Simulation summary

amorphous Al2O3 with 7.2 OH per nm², C atom (bonded to 3 F and C; one of 2 alike) of intact adsorbed hexafluoroacetylacetone (enol), coverage 0.90 per nm²; r²SCAN on r²SCAN+rVV10 geometries (remark: one small patch, and a learned potential made the glass; the surface is metastable, as it has a lower form); Bader charge of C (ground state): 1.91 e; range of the initial-state C 1s shifts over the like atoms (highest less lowest): 0.09 eV
gas-phase formation of GeH3SiH3 and H2 from GeH4 and SiH4 by silylation; PBE0-D3(BJ)//ωB97X-D3(BJ) (remark: not checked against measurements); reaction enthalpy at 298 K: -6.7 kJ/mol
bare Ta(110), reaction aniline → C6H6N* + H* (by C-H scission), 1.23 nm² cell, gas at 10 Pa; transition-state theory on optB88-vdW//r²SCAN+rVV10 (remark: r2SCAN+rVV10 missed its lab check on sticking probabilities); log10 of the net rate per site in s⁻¹, ignoring competing reactions (150 °C): 4.4; log10 of the net rate per site in s⁻¹, ignoring competing reactions (250 °C): 4.4; log10 of the net rate per site in s⁻¹, ignoring competing reactions (350 °C): 4.3; log10 of the net rate per site in s⁻¹, ignoring competing reactions (450 °C): 4.3
MoOBr2* on the Si-terminated hexagonal MoSi2(10-11) surface; detailed balance with unit sticking on RPBE//rev-vdW-DF2 (remark: the same calculation in rev-vdW-DF2 missed its lab check on binding energies); log10 of the desorption rate constant in s⁻¹ (200 °C): -9.3; log10 of the desorption rate constant in s⁻¹ (300 °C): -4.4; log10 of the desorption rate constant in s⁻¹ (400 °C): -1.0